According to r2SCAN+rVV10//rev-vdW-DF2, *HI → *H + *I on Ir(111), I precoverage 5.8 atoms/nm² (slab cell with a surface area of 1.03 nm²) (remark: the same calculation in rev-vdW-DF2 missed its lab check on clean surfaces' barriers) has a forward activation barrier from the adsorbed reactant of 0.12 eV and a reverse activation barrier from the separately adsorbed products of 1.22 eV.